Ra3Te2O9 (P63/mmc, hexagonal) | G₀W₀@r²SCAN (with r²SCAN's spin-orbit coupling added) | computed least direct gap by G0W0 with spin-orbit coupling: 5.11 eV | computed excess of the least direct gap over the band gap by G0W0 with spin-orbit coupling: 0.00 eV
ZnHfN2 (P3m1, trigonal) | G₀W₀@r²SCAN (with r²SCAN's spin-orbit coupling added) | computed least direct gap by G0W0 with spin-orbit coupling: 3.71 eV | computed excess of the least direct gap over the band gap by G0W0 with spin-orbit coupling: 0.37 eV
Ag3PTe4 (Pmn21, orthorhombic) | G₀W₀@r²SCAN (with r²SCAN's spin-orbit coupling added) | computed least direct gap by G0W0 with spin-orbit coupling: 0.38 eV | computed excess of the least direct gap over the band gap by G0W0 with spin-orbit coupling: 0.00 eV
K2TeBr2Cl4 (I4/m, tetragonal) | G₀W₀@r²SCAN (with r²SCAN's spin-orbit coupling added) | computed least direct gap by G0W0 with spin-orbit coupling: 4.29 eV | computed excess of the least direct gap over the band gap by G0W0 with spin-orbit coupling: 0.38 eV
BaMg2P2 (P-3m1, trigonal) | G₀W₀@r²SCAN (with r²SCAN's spin-orbit coupling added) | computed least direct gap by G0W0 with spin-orbit coupling: 2.80 eV | computed excess of the least direct gap over the band gap by G0W0 with spin-orbit coupling: 0.66 eV
AgZn2AlTe4 (I-42m, tetragonal) | G₀W₀@r²SCAN (with r²SCAN's spin-orbit coupling added) | computed least direct gap by G0W0 with spin-orbit coupling: 2.10 eV | computed excess of the least direct gap over the band gap by G0W0 with spin-orbit coupling: 0.00 eV
CsHgScTe3 (Cmcm, orthorhombic) | G₀W₀@r²SCAN (with r²SCAN's spin-orbit coupling added) | computed least direct gap by G0W0 with spin-orbit coupling: 1.70 eV | computed excess of the least direct gap over the band gap by G0W0 with spin-orbit coupling: 0.00 eV
CaPb2O2Br2 (C2/m, monoclinic) | G₀W₀@r²SCAN (with r²SCAN's spin-orbit coupling added) | computed least direct gap by G0W0 with spin-orbit coupling: 3.81 eV | computed excess of the least direct gap over the band gap by G0W0 with spin-orbit coupling: 0.07 eV
Al2SeO6 (P42/mnm, tetragonal) | G₀W₀@r²SCAN (with r²SCAN's spin-orbit coupling added) | computed least direct gap by G0W0 with spin-orbit coupling: 4.46 eV | computed excess of the least direct gap over the band gap by G0W0 with spin-orbit coupling: 0.00 eV
ditin trioxide (Sn2O3) (R-3, rhombohedral) | G₀W₀@r²SCAN (with r²SCAN's spin-orbit coupling added) | computed least direct gap by G0W0 with spin-orbit coupling: 4.28 eV | computed excess of the least direct gap over the band gap by G0W0 with spin-orbit coupling: 0.00 eV
NbBO4 (I41/amd, tetragonal) | G₀W₀@r²SCAN (with r²SCAN's spin-orbit coupling added) | computed least direct gap by G0W0 with spin-orbit coupling: 4.35 eV | computed excess of the least direct gap over the band gap by G0W0 with spin-orbit coupling: 0.00 eV
LiBiMgO4 (Imma, orthorhombic) | G₀W₀@r²SCAN (with r²SCAN's spin-orbit coupling added) | computed least direct gap by G0W0 with spin-orbit coupling: 2.84 eV | computed excess of the least direct gap over the band gap by G0W0 with spin-orbit coupling: 0.00 eV
BaHgO2 (R-3m, rhombohedral) | G₀W₀@r²SCAN (with r²SCAN's spin-orbit coupling added) | computed least direct gap by G0W0 with spin-orbit coupling: 4.62 eV | computed excess of the least direct gap over the band gap by G0W0 with spin-orbit coupling: 0.00 eV
Ca4Sb2Te (I-42d, tetragonal) | G₀W₀@r²SCAN (with r²SCAN's spin-orbit coupling added) | computed least direct gap by G0W0 with spin-orbit coupling: 2.43 eV | computed excess of the least direct gap over the band gap by G0W0 with spin-orbit coupling: 0.28 eV
Zn3SeS2 (Cc) | G₀W₀@r²SCAN (with r²SCAN's spin-orbit coupling added) | computed least direct gap by G0W0 with spin-orbit coupling: 3.26 eV | computed excess of the least direct gap over the band gap by G0W0 with spin-orbit coupling: 0.00 eV
RbInTe (P63mc) | G₀W₀@r²SCAN (with r²SCAN's spin-orbit coupling added) | computed least direct gap by G0W0 with spin-orbit coupling: 1.87 eV | computed excess of the least direct gap over the band gap by G0W0 with spin-orbit coupling: 0.10 eV
CdZn3Te4 (P-43m, cubic) | G₀W₀@r²SCAN (with r²SCAN's spin-orbit coupling added) | computed least direct gap by G0W0 with spin-orbit coupling: 2.00 eV | computed excess of the least direct gap over the band gap by G0W0 with spin-orbit coupling: 0.00 eV
natisite-type lithium titanosilicate | G₀W₀@r²SCAN | computed least direct gap by G0W0 with spin-orbit coupling: 6.80 eV | computed excess of the least direct gap over the band gap by G0W0 with spin-orbit coupling: 0.36 eV
digallium tritelluride (Ga2Te3) (Cc, monoclinic) | G₀W₀@r²SCAN (with r²SCAN's spin-orbit coupling added) | computed least direct gap by G0W0 with spin-orbit coupling: 1.61 eV | computed excess of the least direct gap over the band gap by G0W0 with spin-orbit coupling: 0.17 eV
clinopyroxene zinc metasilicate | G₀W₀@r²SCAN (with r²SCAN's spin-orbit coupling added) | computed least direct gap by G0W0 with spin-orbit coupling: 6.84 eV | computed excess of the least direct gap over the band gap by G0W0 with spin-orbit coupling: 0.23 eV
pyrite-type CdSe2 (Pa-3, cubic) | G₀W₀@r²SCAN (with r²SCAN's spin-orbit coupling added) | computed least direct gap by G0W0 with spin-orbit coupling: 1.85 eV | computed excess of the least direct gap over the band gap by G0W0 with spin-orbit coupling: 0.24 eV
hawleyite (cadmium(II) sulfide) | G₀W₀@r²SCAN (with r²SCAN's spin-orbit coupling added) | computed least direct gap by G0W0 with spin-orbit coupling: 2.32 eV | computed excess of the least direct gap over the band gap by G0W0 with spin-orbit coupling: 0.00 eV
Mg2GaSbN4 (Pmn21, orthorhombic) | G₀W₀@r²SCAN (with r²SCAN's spin-orbit coupling added) | computed least direct gap by G0W0 with spin-orbit coupling: 3.01 eV | computed excess of the least direct gap over the band gap by G0W0 with spin-orbit coupling: 0.00 eV
Zr5Ti7O24 (Pc, monoclinic) | G₀W₀@r²SCAN (with r²SCAN's spin-orbit coupling added) | computed least direct gap by G0W0 with spin-orbit coupling: 5.05 eV | computed excess of the least direct gap over the band gap by G0W0 with spin-orbit coupling: 0.01 eV